Calculated properties

formula, space group, case, theory, remark, result
InAl3Sb4, "I-42m, #121", "point defect As_Sb, dopant: As, 6.25%", HSE06 hybrid DFT, -, "length of lattice vector a 6.235 Å; lattice parameter c 12.42 Å; ⟨dNN⟩ (dopant site, 4-fold coordination) 2.562 Å; relative change in volume per atom -1.449 %"
Sc2Zr3C4, C2/m, "(001) surface, 14.1 Å film", HSE06 hybrid DFT, -, calculated energy gap 0.0 eV
ScCu4P2, "P42/mnm, #136", "point defect V_Sc^{0}, 28-atom host supercell, chemical potentials taken from the elemental phases", PET-OMat-S (machine-learned potential), -, formation enthalpy 3.1 eV
MgZn3S2Se2, "P3m1, #156", "point defect Zn_i^{0}, 64-atom host supercell, chemical potentials taken from the elemental phases", SevenNet-0 (machine-learned potential), -, formation enthalpy 1.6 eV
NaBaAgSnSe4, I-4, "(100) surface, 14.8 Å film", r2SCAN meta-GGA, -, ionization potential 5.6 eV
Y3Co2Sn3, "C2/m, #12", "(010) face, t_film = 10.8 Å", SG4, -, workfunction 4.1 eV
Mg2YCu2Ge2, "R-3m, #166", "point defect In_Ge, 1-in-8 replacement", r2SCAN meta-GGA, -, mean density of states in a window of roughly ±0.4 eV centred on EF 0.217 states/eV per atom
TiW2NbO8, "Imm2, #44", -, HSE06 hybrid DFT, doubtful: it includes the strain energy of another functional's geometry, heat of formation -2.3 eV/atom